Simulation summary

Within HSE06, a neutral zinc vacancy (next to 12 Zn) in Zn4Ag in I4/mmm (25-atom simulation cell) is found to have a DOS near EF (about ±0.4 eV) of 0.227 states/eV per atom.